| compound | system | theory | remark | negative of the energy of occupied level 25 relative to vacuum, counted from the highest, degenerate levels grouped [eV] | negative of the energy of occupied level 26 relative to vacuum, counted from the highest, degenerate levels grouped [eV] | negative of the energy of occupied level 27 relative to vacuum, counted from the highest, degenerate levels grouped [eV] | negative of the energy of occupied level 28 relative to vacuum, counted from the highest, degenerate levels grouped [eV] | negative of the energy of occupied level 29 relative to vacuum, counted from the highest, degenerate levels grouped [eV] | negative of the energy of occupied level 30 relative to vacuum, counted from the highest, degenerate levels grouped [eV] |
|---|---|---|---|---|---|---|---|---|---|
| gaseous Mn(MeCp)(CO) | name: carbonyl(methylcyclopentadienyl)manganese | G0W0@ωB97X-D3(BJ)//ωB97X-D3(BJ) | not checked against measurements | 18.2 | 21.4 | 22.4 | 23.9 | 26.9 | 33.6 |